First-principles data

compound  space group  system  functional  result
trigonal MoNbCN  P3m1  -  r2SCAN  density of states within about 0.2 eV of the Fermi level 0.294 states/eV per atom
cubic BiLa  Fm-3m  same cell size and shape as LaSb  PBE  density of states within about 0.2 eV of the Fermi level 0.150 states/eV per atom; mean Fermi velocity 5.350 10⁵ m/s; shear modulus (Hill average) 29.88 GPa; Young's modulus (Hill average) 76.85 GPa; elastic constant C11 148.5 GPa; elastic constant C12 15.56 GPa
hexagonal NbTaN2  P-6m2  (0001) in-plane biaxial strain of +3%  r2SCAN  density of states within about 0.2 eV of the Fermi level 0.195 states/eV per atom; mean Fermi velocity 5.008 10⁵ m/s
trigonal Sn2CuCo  P-3m1  -  AM05+SOC  density of states within about 0.2 eV of the Fermi level 0.634 states/eV per atom; mean Fermi velocity 5.416 10⁵ m/s